hexagonal Al6Au3Sr2 [P-62m] by vdW-DF2 => D(E) averaged from about 0.4 eV below to about 0.4 eV above EF 0.432 states/eV per atom
triclinic Mo8WTa3 [P1], neutral tantalum monovacancy (V_{Ta}) (site 2 of 3), supercell of 24 atoms by BEEF-vdW => D(E) averaged from about 0.4 eV below to about 0.4 eV above EF 0.692 states/eV per atom
Nb2MoRu [Fm-3m], Pb substituting for Mo, 1 in 8 by rMS-RPBEl => D(E) averaged from about 0.4 eV below to about 0.4 eV above EF 0.597 states/eV per atom
trigonal ZnCu2Sc3 [P-3m1], neutral interstitial oxygen atom (O_{i}), supercell of 36 atoms by PBEsol => D(E) averaged from about 0.4 eV below to about 0.4 eV above EF 0.845 states/eV per atom
cubic AlCuRhTi [F-43m] by rev-vdW-DF2 => D(E) averaged from about 0.4 eV below to about 0.4 eV above EF 0.703 states/eV per atom
Zr2PtNiGe4 [Pm], neutral Pt-on-Ni antisite, 32-atom cell by HSE06 => D(E) averaged from about 0.4 eV below to about 0.4 eV above EF 0.335 states/eV per atom
MnFe3Ni4 [P2/m] by r²SCAN => D(E) averaged from about 0.4 eV below to about 0.4 eV above EF 0.598 states/eV per atom, spin polarisation in the vicinity of the Fermi level -52.43 %, maximum atom-resolved spin moment 3.639 μ_B
TiNb2Mo5 [I4/mmm], Cr substituting for Mo (next to 2 Mo, 4 Nb and 2 Ti), 5% Cr by WC (remark: doubtful: the k-mesh, or the interpolation on it, may be too coarse) => D(E) averaged from about 0.4 eV below to about 0.4 eV above EF 0.809 states/eV per atom
tetragonal GaPd14Mn [P4/mmm] by HSE06 => D(E) averaged from about 0.4 eV below to about 0.4 eV above EF 0.502 states/eV per atom, spin polarisation in the vicinity of the Fermi level -44.12 %, maximum atom-resolved spin moment 4.441 μ_B
orthorhombic ZnIrMg [Imma] by r2SCAN+D3(BJ) => D(E) averaged from about 0.4 eV below to about 0.4 eV above EF 0.518 states/eV per atom
hexagonal ordered ZrSb0.5P0.5 [P63/mmc], substitutional hafnium on the zirconium site (Hf_{Zr}), 1/16 substitution by PBEsol => D(E) averaged from about 0.4 eV below to about 0.4 eV above EF 0.299 states/eV per atom
tetragonal ordered AuIn0.5Al1.5 [P-4m2] by r²SCAN => D(E) averaged from about 0.4 eV below to about 0.4 eV above EF 0.276 states/eV per atom
orthorhombic Ni5YB2 [Immm], substitutional hafnium on the yttrium site (Hf_{Y}), 1/4 substitution by vdW-DF3-opt1 => D(E) averaged from about 0.4 eV below to about 0.4 eV above EF 0.515 states/eV per atom
tetragonal SnZn2AuSr [I4mm] by MS1 => D(E) averaged from about 0.4 eV below to about 0.4 eV above EF 0.360 states/eV per atom
AlB2-type MgB2 by r²SCAN => D(E) averaged from about 0.4 eV below to about 0.4 eV above EF 0.221 states/eV per atom
monoclinic Al2In2N3Sb [Pm], neutral indium monovacancy (V_{In}) (site 2 of 4), supercell of 32 atoms by HSE06 (remark: doubtful) => D(E) averaged from about 0.4 eV below to about 0.4 eV above EF 0.103 states/eV per atom
orthorhombic Au2Y7Te2 [Imm2], neutral yttrium monovacancy (V_{Y}) (next to 3 Te), supercell of 33 atoms by r²SCAN => D(E) averaged from about 0.4 eV below to about 0.4 eV above EF 0.901 states/eV per atom
monoclinic ordered Ta0.25Nb0.75Al3 [P2/m], neutral aluminum monovacancy (V_{Al}) (site 2 of 6), supercell of 32 atoms by BEEF-vdW => D(E) averaged from about 0.4 eV below to about 0.4 eV above EF 0.372 states/eV per atom
monoclinic Zn8PdCa3 [C2/m] by HSE06 => D(E) averaged from about 0.4 eV below to about 0.4 eV above EF 0.360 states/eV per atom
CaPtSi [P213] by HSE06 => D(E) averaged from about 0.4 eV below to about 0.4 eV above EF 0.219 states/eV per atom
orthorhombic ordered W0.5Mo1.5CuAl5 [Cmmm], neutral tungsten-on-molybdenum antisite defect (W_{Mo}) (next to 12 Al), supercell of 32 atoms by rev-vdW-DF2 => D(E) averaged from about 0.4 eV below to about 0.4 eV above EF 0.185 states/eV per atom
tetragonal NiZrHf2 [P4/mmm], substitutional cobalt on the nickel site (Co_{Ni}), 1/8 substitution by HSE06 => D(E) averaged from about 0.4 eV below to about 0.4 eV above EF 0.755 states/eV per atom
trigonal Nb2Ta4C3 [P31m] by r2SCAN+SOC => D(E) averaged from about 0.4 eV below to about 0.4 eV above EF 0.261 states/eV per atom
Hf2WCr3 [R-3m], Zr substituting for Hf, 6.25% Zr by mBEEF => D(E) averaged from about 0.4 eV below to about 0.4 eV above EF 0.702 states/eV per atom
Ta5Mo3 [I4mm], Zr substituting for Ta (site 1 of 4), 1 in 20 by r²SCAN => D(E) averaged from about 0.4 eV below to about 0.4 eV above EF 0.897 states/eV per atom
tetragonal Cu3ScY2 [P4/mmm], neutral scandium monovacancy (V_{Sc}), supercell of 24 atoms by OFR2 => D(E) averaged from about 0.4 eV below to about 0.4 eV above EF 0.750 states/eV per atom
NaLaFeWO6 [P21], Lu substituting for La, 1 in 4 by r²SCAN => D(E) averaged from about 0.4 eV below to about 0.4 eV above EF 0.121 states/eV per atom, spin polarisation in the vicinity of the Fermi level -98.89 %, net magnetic moment of the simulation cell (spin only) 16 μ_B, maximum atom-resolved spin moment 3.594 μ_B
trigonal Zn3AuPt2Y3 [P31m], substitutional nickel on the platinum site (Ni_{Pt}), 1/6 substitution by r2SCAN-L => D(E) averaged from about 0.4 eV below to about 0.4 eV above EF 0.660 states/eV per atom
Mn3Fe3PtNi [P4mm] by TASK => D(E) averaged from about 0.4 eV below to about 0.4 eV above EF 0.611 states/eV per atom, spin polarisation in the vicinity of the Fermi level -57.91 %, maximum atom-resolved spin moment 3.941 μ_B
Sr4CdInAg8Ga6 [I-42m] by OFR2 => D(E) averaged from about 0.4 eV below to about 0.4 eV above EF 0.520 states/eV per atom
orthorhombic Ru6GeSi5 [Pmmm], substitutional cobalt on the ruthenium site (Co_{Ru}) (14-fold site), 1/12 substitution by PBEsol => D(E) averaged from about 0.4 eV below to about 0.4 eV above EF 0.286 states/eV per atom
SrRuGe3 [P63/mmc] by r²SCAN => D(E) averaged from about 0.4 eV below to about 0.4 eV above EF 0.370 states/eV per atom